Relaxed structures from a DFT study of interstitial C at the Si core of the 90° Shockley partial in SiC (F-43m)

They can include metastable forms and reference structures, such as a clean host or a free molecule. Learned potentials proposed many of the starting structures, and made any amorphous part.

The defect in the dipole's cell (C289Si288, charge +2), relaxed in r2SCAN:
577
Lattice="15.0888 -15.1411 0.0158 16.9147 15.1411 -0.0209 0 0 12.3218" pbc="T T T"
C 15.718 -12.928 0.016
Si 17.464 -12.287 0.025
C 12.055 -10.411 0.018
C 17.401 -10.403 0.02
Si 13.836 -9.777 0.016
Si 19.153 -9.752 0.027
C 8.441 -7.882 0.023
C 13.822 -7.88 0.011
C 19.141 -7.88 0.018
Si 15.608 -7.255 0.01
Si 20.907 -7.255 0.019
Si 10.236 -7.238 0.023
C 20.927 -5.385 0.013
C 10.26 -5.307 0.026
Si 22.7 -4.785 0.023
Si 6.591 -4.711 0.014
Si 12.086 -4.709 0.009
C 22.752 -2.902 0.022
C 27.844 -2.914 0.007
C 6.514 -2.815 0.008
C 12.18 -2.811 0.002
Si 2.867 -2.203 0.008
C 2.645 -0.312 0.016
Si 6.02 0.369 0.009
Si 10.989 0.529 0.021
C 27.27 2.159 0.008
C 5.88 2.254 -0.003
Si 29.044 2.831 -0.001
C 18.157 4.733 -0.004
C 23.551 4.68 0.029
C 12.879 4.779 -0.001
Si 25.352 5.326 0.008
Si 14.643 5.388 -0.004
Si 19.953 5.351 0.003
C 9.341 7.25 -0.002
C 14.64 7.261 0.003
C 19.966 7.25 0.002
Si 11.107 7.861 0.018
Si 16.403 7.891 -0.002
Si 21.753 7.878 0.008
C 11.081 9.719 0.046
C 16.362 9.777 -0.005
C 21.726 9.784 0
Si 12.827 10.359 0.004
Si 18.123 10.407 -0.007
C 18.028 12.298 -0.016
Si 14.468 12.909 -0.017
Si 23.547 2.753 0.064
Si 24.522 -2.323 0.168
C 25.057 -0.5 0.604
Si 8.883 0.581 0.901
C 26.589 -0.492 1.316
C 12.963 -5.35 1.548
C 18.291 -5.373 1.544
Si 20.066 -4.755 1.549
Si 14.773 -4.731 1.542
Si 9.346 -4.65 1.548
C 20.148 -2.872 1.536
C 14.882 -2.838 1.533
C 9.35 -2.638 1.533
Si 16.704 -2.205 1.528
Si 11.329 -2.125 1.526
C 22.171 -0.383 1.484
C 11.75 -0.266 1.521
C 16.957 -0.319 1.504
Si 13.527 0.345 1.524
Si 18.775 0.31 1.486
Si 30.178 0.313 1.511
C 3.284 2.216 1.547
C 13.659 2.232 1.529
C 18.968 2.198 1.521
C 8.499 2.326 1.464
Si 20.801 2.801 1.529
Si 5.015 2.867 1.55
Si 15.443 2.857 1.53
Si 10.24 2.983 1.511
C 15.502 4.741 1.536
C 20.849 4.706 1.541
C 26.244 4.668 1.543
C 10.233 4.815 1.535
Si 6.709 5.385 1.544
Si 12.005 5.4 1.539
Si 17.282 5.368 1.537
C 17.29 7.258 1.539
Si 13.753 7.882 1.544
Si 19.068 7.883 1.54
C 13.714 9.755 1.547
C 19.032 9.779 1.536
Si 15.462 10.398 1.536
Si 20.805 10.409 1.537
C 15.371 12.283 1.524
Si 17.108 12.929 1.524
C 16.903 14.821 1.516
C 13.058 -12.934 1.55
Si 14.818 -12.296 1.555
C 14.741 -10.406 1.555
C 20.049 -10.4 1.56
Si 11.13 -9.803 1.56
Si 16.507 -9.773 1.557
C 11.127 -7.878 1.561
C 16.492 -7.887 1.551
C 21.782 -7.899 1.556
Si 12.929 -7.253 1.552
Si 18.262 -7.255 1.553
Si 23.547 -7.291 1.554
Si 7.542 -7.243 1.564
C 23.541 -5.446 1.559
C 7.539 -5.302 1.557
Si 25.29 -4.835 1.624
C 3.804 -2.835 1.555
Si 21.924 -2.273 1.551
Si 26.963 -2.328 1.554
Si 5.57 -2.187 1.55
C 5.326 -0.299 1.584
Si 3.479 0.331 1.563
Si 26.27 2.726 1.554
Si 22.655 5.321 1.568
C 22.665 7.247 1.552
C 11.993 7.254 1.554
C 25.262 -2.994 1.713
C 24.386 2.106 1.655
Si 23.92 0.231 1.867
C 9.102 -0.007 2.628
C 19.549 -0.337 3.05
C 29.281 -0.335 3.009
Si 21.344 0.267 3.015
Si 27.401 0.265 2.962
Si 10.946 0.43 3.021
C 15.726 -12.929 3.093
Si 17.474 -12.292 3.099
C 12.051 -10.419 3.095
C 17.402 -10.41 3.095
Si 13.834 -9.781 3.092
Si 19.156 -9.774 3.095
C 8.44 -7.883 3.103
C 13.822 -7.885 3.091
C 19.136 -7.901 3.09
Si 15.607 -7.257 3.088
Si 20.898 -7.281 3.091
Si 10.23 -7.228 3.098
C 15.643 -5.366 3.082
C 20.904 -5.424 3.088
C 10.245 -5.278 3.096
Si 22.669 -4.847 3.092
Si 6.614 -4.698 3.101
Si 12.08 -4.702 3.083
Si 17.431 -4.737 3.082
C 22.675 -3.022 3.087
C 27.847 -2.902 3.101
C 6.561 -2.755 3.1
C 12.163 -2.804 3.071
C 17.534 -2.849 3.073
Si 2.859 -2.211 3.092
Si 8.399 -2.19 3.132
Si 14.038 -2.188 3.07
Si 19.327 -2.225 3.073
C 2.642 -0.319 3.088
C 14.338 -0.307 3.058
Si 0.829 0.321 3.074
Si 16.134 0.325 3.057
Si 6.133 0.365 3.137
C 5.916 2.232 3.088
C 16.295 2.213 3.067
C 21.662 2.154 3.093
C 27.246 2.164 3.066
C 11.03 2.297 3.062
Si 18.097 2.84 3.066
Si 29.033 2.82 3.063
Si 7.64 2.873 3.079
Si 12.821 2.884 3.068
C 7.607 4.745 3.075
C 18.161 4.732 3.075
C 23.547 4.679 3.13
C 12.857 4.753 3.079
Si 25.352 5.323 3.091
Si 9.352 5.405 3.077
Si 14.631 5.374 3.077
Si 19.957 5.35 3.081
C 9.338 7.252 3.083
C 14.632 7.251 3.083
C 19.971 7.254 3.081
Si 11.109 7.853 3.101
Si 16.398 7.884 3.079
Si 21.76 7.883 3.089
C 11.089 9.702 3.128
C 16.357 9.771 3.076
C 21.739 9.802 3.081
Si 12.826 10.361 3.093
Si 18.118 10.401 3.075
C 18.023 12.292 3.067
Si 14.463 12.917 3.055
Si 23.536 2.753 3.185
Si 24.356 -2.348 3.265
C 8.019 -0.156 3.484
C 23.844 -0.515 3.729
C 22.306 -0.504 4.401
C 26.735 -0.38 4.546
C 11.71 -0.283 4.55
C 13.041 -12.937 4.623
Si 14.809 -12.3 4.628
C 14.736 -10.41 4.632
C 20.05 -10.399 4.632
Si 11.148 -9.781 4.635
Si 16.504 -9.776 4.631
C 11.137 -7.866 4.632
C 16.489 -7.89 4.628
C 21.784 -7.897 4.629
Si 18.259 -7.26 4.625
Si 23.549 -7.284 4.641
Si 7.54 -7.245 4.646
Si 12.933 -7.246 4.629
C 18.287 -5.381 4.622
C 23.543 -5.432 4.645
C 7.539 -5.305 4.644
C 12.965 -5.346 4.621
Si 20.06 -4.77 4.623
Si 14.773 -4.73 4.62
C 20.135 -2.897 4.616
C 3.797 -2.84 4.634
C 14.879 -2.838 4.612
Si 21.906 -2.331 4.609
Si 26.958 -2.272 4.631
Si 5.558 -2.187 4.65
Si 16.7 -2.205 4.612
Si 11.319 -2.141 4.614
C 5.282 -0.3 4.645
C 16.938 -0.319 4.608
Si 3.464 0.328 4.626
Si 13.505 0.338 4.583
Si 18.747 0.313 4.596
Si 30.149 0.31 4.568
C 3.283 2.216 4.62
C 13.647 2.224 4.606
C 18.952 2.202 4.611
Si 20.78 2.815 4.618
Si 26.341 2.805 4.638
Si 5.015 2.868 4.626
Si 15.436 2.852 4.607
Si 10.212 2.96 4.62
C 15.497 4.736 4.616
C 20.84 4.716 4.626
C 26.28 4.711 4.626
C 10.225 4.799 4.614
Si 6.711 5.383 4.612
Si 11.996 5.389 4.624
Si 17.279 5.364 4.616
C 11.99 7.245 4.637
C 17.287 7.253 4.619
C 22.661 7.253 4.635
Si 13.75 7.874 4.625
Si 19.066 7.879 4.621
C 13.715 9.744 4.627
C 19.029 9.774 4.617
Si 15.459 10.397 4.615
Si 20.802 10.405 4.622
C 15.366 12.285 4.602
Si 17.103 12.929 4.602
C 16.886 14.821 4.577
Si 25.3 -4.825 4.683
Si 9.348 -4.655 4.653
C 25.277 -2.975 4.738
C 9.358 -2.664 4.675
C 24.56 2.14 4.74
C 8.47 2.318 4.684
Si 22.648 5.332 4.651
Si 24.989 0.257 4.951
Si 8.69 0.509 5.126
Si 21.517 0.257 6.044
Si 10.893 0.488 6.015
C 12.174 -2.814 6.145
Si 14.029 -2.197 6.149
Si 19.338 -2.224 6.147
C 14.282 -0.312 6.139
C 19.635 -0.342 6.095
C 29.362 -0.339 6.125
Si 0.807 0.321 6.146
Si 16.096 0.323 6.141
Si 27.567 0.264 6.081
C 16.279 2.21 6.149
C 21.693 2.154 6.135
C 11.06 2.329 6.146
Si 18.085 2.84 6.149
Si 12.825 2.896 6.15
C 18.022 12.294 6.148
Si 14.467 12.908 6.143
C 15.715 -12.928 6.167
Si 17.462 -12.287 6.169
C 12.055 -10.412 6.176
C 17.4 -10.402 6.169
Si 13.836 -9.777 6.174
Si 19.152 -9.753 6.163
C 8.441 -7.884 6.185
C 13.822 -7.88 6.171
C 19.141 -7.88 6.163
Si 15.608 -7.255 6.168
Si 20.908 -7.257 6.166
Si 10.236 -7.242 6.174
C 15.642 -5.364 6.163
C 20.927 -5.386 6.166
C 10.261 -5.316 6.169
Si 22.699 -4.786 6.182
Si 6.588 -4.713 6.185
Si 12.084 -4.712 6.161
Si 17.432 -4.738 6.161
C 22.752 -2.902 6.182
C 27.843 -2.916 6.167
C 6.508 -2.816 6.186
C 17.537 -2.849 6.153
Si 2.859 -2.205 6.175
Si 8.291 -2.148 6.242
C 2.623 -0.314 6.159
Si 5.999 0.363 6.212
C 27.27 2.159 6.167
C 5.873 2.25 6.183
Si 23.547 2.752 6.225
Si 29.044 2.831 6.156
Si 7.577 2.954 6.183
C 18.154 4.73 6.158
C 23.55 4.679 6.191
C 7.579 4.795 6.17
C 12.863 4.759 6.159
Si 19.951 5.349 6.165
Si 25.352 5.325 6.17
Si 9.347 5.396 6.161
Si 14.631 5.377 6.158
C 9.34 7.244 6.165
C 19.964 7.248 6.164
C 14.633 7.253 6.164
Si 11.105 7.857 6.181
Si 16.398 7.885 6.16
Si 21.751 7.876 6.172
C 11.08 9.716 6.208
C 16.358 9.772 6.157
C 21.723 9.781 6.164
Si 12.826 10.357 6.165
Si 18.119 10.403 6.156
Si 24.522 -2.323 6.329
C 7.742 -0.301 6.46
C 25.057 -0.5 6.764
C 26.591 -0.492 7.476
C 22.173 -0.384 7.646
C 11.582 -0.269 7.615
Si 18.765 0.308 7.65
C 13.055 -12.933 7.708
Si 14.815 -12.295 7.711
C 14.74 -10.405 7.713
C 20.028 -10.361 7.705
Si 11.131 -9.804 7.718
Si 16.507 -9.772 7.711
C 11.128 -7.882 7.717
C 16.492 -7.886 7.708
C 21.774 -7.873 7.711
Si 12.928 -7.252 7.712
Si 18.263 -7.255 7.706
Si 23.546 -7.285 7.715
Si 7.54 -7.244 7.728
C 18.292 -5.375 7.702
C 23.541 -5.442 7.72
C 7.543 -5.307 7.718
C 12.96 -5.347 7.706
Si 20.067 -4.755 7.705
Si 9.358 -4.682 7.703
Si 14.77 -4.731 7.702
C 20.149 -2.873 7.696
C 3.804 -2.827 7.724
C 9.398 -2.756 7.678
C 14.872 -2.838 7.694
Si 21.924 -2.273 7.711
Si 26.964 -2.328 7.715
Si 5.569 -2.152 7.735
Si 11.295 -2.155 7.665
Si 16.696 -2.209 7.69
C 5.194 -0.269 7.743
C 16.936 -0.323 7.67
Si 3.408 0.342 7.717
Si 13.436 0.343 7.656
Si 30.174 0.313 7.669
C 3.248 2.23 7.701
C 13.636 2.222 7.686
C 18.963 2.196 7.682
C 8.425 2.333 7.74
Si 26.271 2.725 7.714
Si 15.427 2.849 7.689
Si 20.799 2.8 7.69
Si 4.961 2.921 7.692
Si 10.202 2.914 7.703
C 15.492 4.734 7.697
C 20.847 4.705 7.702
C 26.245 4.666 7.704
C 10.214 4.769 7.703
Si 22.654 5.321 7.73
Si 6.688 5.422 7.693
Si 11.988 5.376 7.703
Si 17.276 5.365 7.698
C 11.985 7.237 7.716
C 22.665 7.246 7.714
C 17.287 7.255 7.7
Si 13.746 7.872 7.706
Si 19.067 7.884 7.702
C 13.71 9.748 7.708
C 19.033 9.78 7.699
Si 15.458 10.394 7.697
Si 20.808 10.418 7.702
C 15.367 12.28 7.685
Si 17.102 12.928 7.685
C 16.894 14.822 7.672
Si 25.291 -4.834 7.785
C 24.387 2.106 7.817
C 25.262 -2.993 7.874
Si 23.921 0.231 8.028
Si 8.178 0.535 8.001
Si 27.403 0.266 9.123
Si 15.608 -7.257 9.249
C 15.642 -5.367 9.243
C 20.902 -5.414 9.248
Si 12.075 -4.702 9.245
Si 17.432 -4.74 9.242
C 22.675 -3.018 9.248
C 17.532 -2.853 9.233
C 12.148 -2.793 9.233
Si 14.015 -2.192 9.229
Si 19.326 -2.228 9.233
C 14.255 -0.306 9.21
C 19.546 -0.34 9.208
C 29.282 -0.334 9.171
Si 0.805 0.324 9.237
Si 16.093 0.325 9.211
Si 21.342 0.266 9.175
Si 10.889 0.363 9.219
Si 5.96 0.536 9.25
C 11.024 2.238 9.23
C 16.285 2.21 9.223
C 27.247 2.165 9.227
C 5.812 2.378 9.249
Si 18.091 2.838 9.224
Si 29.034 2.821 9.225
Si 12.804 2.863 9.232
Si 7.552 3.018 9.244
C 12.848 4.737 9.241
C 18.16 4.732 9.234
C 7.573 4.839 9.242
Si 9.346 5.412 9.238
Si 14.624 5.366 9.238
Si 19.958 5.353 9.241
C 14.628 7.244 9.244
C 9.34 7.257 9.244
C 19.976 7.261 9.241
Si 16.395 7.881 9.24
Si 21.769 7.896 9.249
C 16.356 9.768 9.238
C 21.758 9.826 9.241
Si 18.117 10.402 9.236
C 18.017 12.292 9.228
Si 14.462 12.918 9.217
C 15.711 -12.926 9.255
Si 17.453 -12.28 9.259
C 12.052 -10.418 9.256
C 17.394 -10.401 9.256
Si 13.835 -9.781 9.254
Si 19.144 -9.754 9.256
C 8.441 -7.888 9.264
C 13.822 -7.883 9.252
C 19.132 -7.888 9.252
Si 20.892 -7.265 9.251
Si 10.234 -7.238 9.259
C 10.252 -5.308 9.256
Si 22.669 -4.842 9.253
Si 6.645 -4.653 9.26
C 27.847 -2.902 9.262
C 6.642 -2.663 9.257
Si 2.85 -2.201 9.253
Si 8.598 -2.146 9.258
C 2.598 -0.308 9.253
C 9.164 -0.314 9.266
C 21.661 2.153 9.253
Si 23.536 2.753 9.346
C 23.547 4.678 9.291
Si 25.352 5.322 9.252
Si 11.109 7.853 9.261
C 11.09 9.702 9.289
Si 12.825 10.361 9.254
Si 24.356 -2.346 9.426
C 23.845 -0.513 9.89
Si 8.213 0.526 10.549
C 22.306 -0.503 10.562
C 26.736 -0.379 10.709
Si 18.741 0.313 10.749
Si 30.148 0.311 10.735
C 16.883 14.824 10.749
C 13.04 -12.936 10.788
Si 14.808 -12.298 10.795
C 14.736 -10.408 10.797
C 20.03 -10.358 10.81
Si 11.149 -9.78 10.8
Si 16.504 -9.774 10.799
C 11.137 -7.866 10.8
C 16.489 -7.889 10.793
C 21.776 -7.866 10.797
Si 18.26 -7.259 10.794
Si 23.548 -7.274 10.801
Si 7.541 -7.242 10.803
Si 12.933 -7.244 10.792
C 18.287 -5.381 10.787
C 23.544 -5.425 10.805
C 7.545 -5.304 10.802
C 12.962 -5.341 10.785
Si 20.061 -4.769 10.787
Si 25.301 -4.822 10.843
Si 9.361 -4.677 10.812
Si 14.772 -4.728 10.781
C 20.135 -2.896 10.778
C 3.81 -2.824 10.785
C 14.873 -2.836 10.769
C 9.404 -2.749 10.838
Si 21.907 -2.329 10.77
Si 26.959 -2.27 10.792
Si 5.577 -2.152 10.78
Si 11.311 -2.15 10.803
Si 16.695 -2.206 10.77
C 5.226 -0.263 10.782
C 11.649 -0.269 10.789
C 16.925 -0.319 10.755
Si 3.427 0.345 10.782
Si 13.474 0.343 10.773
C 3.254 2.231 10.788
C 13.655 2.225 10.767
C 18.95 2.202 10.769
C 8.431 2.333 10.756
Si 20.779 2.815 10.777
Si 26.342 2.805 10.8
Si 4.965 2.923 10.802
Si 10.215 2.929 10.76
Si 15.44 2.852 10.766
C 15.499 4.737 10.776
C 20.841 4.717 10.786
C 26.281 4.711 10.787
C 10.216 4.779 10.771
Si 22.648 5.334 10.811
Si 6.689 5.428 10.785
Si 11.993 5.382 10.784
Si 17.281 5.366 10.776
C 11.987 7.241 10.797
C 17.291 7.257 10.779
C 22.663 7.255 10.794
Si 13.75 7.872 10.786
Si 19.07 7.884 10.781
C 13.714 9.744 10.787
C 19.036 9.782 10.775
Si 15.459 10.397 10.776
Si 20.811 10.419 10.777
C 15.365 12.286 10.763
Si 17.101 12.931 10.764
C 25.277 -2.972 10.899
C 24.561 2.141 10.901
Si 24.989 0.258 11.113
C 7.756 -0.305 12.113
Si 21.517 0.257 12.202
Si 27.567 0.264 12.244
C 15.642 -5.363 12.324
Si 17.432 -4.737 12.323
C 17.536 -2.847 12.311
Si 8.298 -2.151 12.289
Si 14.037 -2.192 12.315
Si 19.338 -2.223 12.308
C 14.309 -0.31 12.299
C 19.635 -0.341 12.25
C 29.362 -0.338 12.29
Si 0.817 0.322 12.319
Si 16.11 0.325 12.297
C 16.287 2.213 12.309
C 21.693 2.155 12.294
C 11.107 2.374 12.298
Si 18.09 2.843 12.309
Si 12.858 2.921 12.306
Si 7.578 2.966 12.301
C 7.582 4.803 12.31
Si 9.35 5.405 12.313
